First-principles data

With r²SCAN+D4, we obtain for Nb2BS MAX phase a net magnetic moment of 0.00 μB per atom.

With r²SCAN+rVV10, we obtain for TaOsB (Pmma) a net magnetic moment of 0.00 μB per atom.

Calculations on PbVTeO6 (P-31c) with r2SCAN yield a net magnetic moment of 0.00 μB per atom.

Calculations on zinc orthosilicate (I-42d, tetragonal) with r²SCAN+rVV10 yield a net magnetic moment of 0.00 μB per atom.

With r²SCANh, we obtain for Cu8ScIn7Se8S8 (C2, monoclinic) a net magnetic moment of 0.00 μB per atom.

Calculations on Sr3LaCr2Mo2O12 (Pm, monoclinic) with r2SCAN yield a net magnetic moment of 0.15 μB per atom.

With r²SCAN+rVV10, we obtain for La2Ni2Ir (Immm, orthorhombic) a net magnetic moment of 0.00 μB per atom.

Calculations on Sc5As2Te (Pnma, orthorhombic) with r²SCAN+rVV10 yield a net magnetic moment of 0.00 μB per atom.

Calculations on orthorhombic La2CoO4 (Cmce, orthorhombic) with PBE0 yield a net magnetic moment of 0.00 μB per atom.

With r²SCAN+rVV10, we obtain for Au2TlBi4 (P4_2/mnm, tetragonal) a net magnetic moment of 0.00 μB per atom.

Calculations on ReOs3 (P6_3/mmc, hexagonal) with r2SCAN yield a net magnetic moment of 0.00 μB per atom.

With HSE06, we obtain for ZnBe2Se3 (Cc, monoclinic) a net magnetic moment of 0.00 μB per atom.

Calculations on AgZn2Al (R-3m, rhombohedral) with r2SCAN yield a net magnetic moment of 0.00 μB per atom.

Calculations on HoNiIn4 (Cmcm, orthorhombic) with r2SCAN (remark: 4f moments left out) yield a net magnetic moment of 0.00 μB per atom.

Calculations on FeCo6Ge3 (P2_1/m, monoclinic) with r2SCAN yield a net magnetic moment of 1.16 μB per atom.

Calculations on 2H-MoSeS (P63mc) with optB86b-vdW yield a net magnetic moment of 0.00 μB per atom.